According to r2SCAN meta-GGA, K$_{2}$TlRhF$_{6}$ in R3, no. 146 has a net magnetic moment of 0.00 μB/atom. According to r2SCAN+rVV10, Cr2SeBr3 in Cc has a largest atomic moment of 3.47 μB, a magnetisation of 0.00 T and a lead of parallel spins over the best other order of -1.3 meV per magnetic atom. According to r2SCAN meta-GGA, GdZnGa in P6$_{3}$mc, no. 186 has a net magnetic moment of 0.00 μB/atom. At the r2SCAN meta-GGA level, CaZnGa in P$\bar{6}$m2, no. 187 shows a net magnetic moment of 0.00 μB/atom. According to r2SCAN+U, Na2Fe11O17 in R-3m has a formation energy of -1.69 eV/atom. At the DFT (PBE) level, Mn2Si2P in P-4c2 shows a volume of 12.2 Å³/atom. At the r2SCAN+U level, TlFeF$_{6}$ in R$\bar{3}$, no. 148 shows a net magnetic moment of 0.00 μB/atom. According to G0W0 with the Bethe-Salpeter equation (from r2SCAN), Li$_{4}$ZrTiO$_{6}$ in C2/m, no. 12 has an energy of the lowest direct exciton by G0W0 and the Bethe-Salpeter equation of 4.23 eV and a theoretical binding energy of the exciton that the optical gap counts of 0.81 eV.